DFT results

vdW-DF-C09 run on tetragonal ordered SnS0.2Te0.8 [I4/mmm] finished: formation energy per atom = -0.39 eV atom⁻¹
DFT-r2SCAN run on tetragonal Sr2NbTiO6 [I4/m] (remark: doubtful: it includes the strain energy of another functional's geometry) finished: formation energy per atom = -3.27 eV atom⁻¹
DFT-PBEsol run on monoclinic HfZrSi2O8 [C2/m] finished: formation energy per atom = -2.96 eV atom⁻¹
MACE-MPA-0 (machine-learned potential) run on moissanite-6H (SiC), started as P63mc (form 1) finished: formation energy per atom = -0.28 eV atom⁻¹ [experiment: formation enthalpy -65.2 kJ/mol (6H, 298 K)]
SevenNet-l3i5 (machine-learned potential) run on tetragonal CuAlO2 [I-42d] finished: formation energy per atom = -1.86 eV atom⁻¹
rSCAN run on tetragonal Ba2ZrTiO6 [P4/mmm] (remark: doubtful: it includes the strain energy of another functional's geometry) finished: formation energy per atom = -3.50 eV atom⁻¹
PBE+U run on monoclinic Na2NiP2O7 [C2/c] finished: formation energy per atom = -2.42 eV atom⁻¹
SevenNet-l3i5 (machine-learned potential) run on MgLu2TiO6 [P4/mmm] finished: formation energy per atom = -2.88 eV atom⁻¹
DFT-PBE run on rhombohedral Ta2Si3C2Ge3 [R3m] finished: formation energy per atom = 0.32 eV atom⁻¹
DFT-PBE run on SrLuCuS3 [Cmcm] finished: formation energy per atom = -1.66 eV atom⁻¹
DFT-PBEsol run on hexagonal KAs4O6I [P6/mmm] finished: formation energy per atom = -1.34 eV atom⁻¹
revTPSS run on monoclinic ordered Sr0.25Ca0.75O [C2/m] (remark: doubtful: it includes the strain energy of another functional's geometry) finished: formation energy per atom = -2.93 eV atom⁻¹
DFT-PBE run on monoclinic Ti2IrPdSi4 [Pm] finished: formation energy per atom = -0.52 eV atom⁻¹
DFT-PBEsol run on trigonal MoRhIr2 [P3m1] finished: formation energy per atom = -0.12 eV atom⁻¹
optB88-vdW run on trigonal Cd2Zn2Se2TeS [P3m1] finished: formation energy per atom = -0.59 eV atom⁻¹
DFT (LDA) run on orthorhombic NbSnSi4Ge6 [C222] finished: formation energy per atom = 0.24 eV atom⁻¹